DFT results

Within r2SCAN+SOC, holes in CdIn4As4S (R3m) (remark: The undoped crystal's own electrons and holes change the coefficient by 10 μV/K or more up to 10¹⁸ per cm³ at 300 K, up to 10¹⁹ at 600 K and up to 10²⁰ at 900 K, and the second set's often at heavier doping and lower temperature too. Those values, of which some even have their sign reversed, hang on the gap, and on giving electrons and holes the same relaxation time. r2SCAN usually makes a gap too narrow. HSE06 gives these bands a gap of 0.39 eV) is found to have a maximum power factor divided by relaxation time at room temperature of 2.7 ×10¹⁰ W/(m K² s), a maximum power factor divided by relaxation time at 600 K of 9.0 ×10¹⁰ W/(m K² s) and a maximum power factor divided by relaxation time at 900 K of 19 ×10¹⁰ W/(m K² s).